## splitting of surface-bound SiH₂I₂ into adsorbed SiH₂I and one iodine adatom on the silicon-terminated (112) face of tetragonal MoSi₂ precovered with 14.5 fluorine atoms per square nanometer, surface cell area 1.24 nm²
harmonic transition-state theory on rev-vdW-DF2 results
remark: this method missed its lab check on clean surfaces' barriers; the surface itself rearranges; the layer rearranges into a higher form than its reference, and a lower one may exist; the layer has a lower arrangement that the search missed; may include a further rebuilding of the surface; only an estimate, as no saddle converged
log10 of the backward rate constant in s⁻¹ (300 °C, per site at unit coverages): -25.9

## the gas-phase insertion Sn(CH3)4 + SiCl2 → Sn(SiCl2CH3)(CH3)3
r2SCAN-D4//ωB97X-D3(BJ) results
remark: the same calculation in ωB97M-V missed its lab check on activation energies
activation enthalpy at 298 K (from separated reactants, singlet path): 27.9 kJ/mol